compound  system  method  d(C–H) of the breaking bond [Å]  Mayer bond order of the breaking C–H bond  H···H distance (forming bond) [Å]  H-H Mayer bond order (forming bond)
the transition state of the gas-phase abstraction Rh(EtCp)(chd) + H → Rh(cyclo[CH2CHCHCHCHCH])(EtCp) + H2  doublet path; chd: 1,3-cyclohexadiene  ωB97X-D3(BJ)  1.25  0.60  1.05  0.36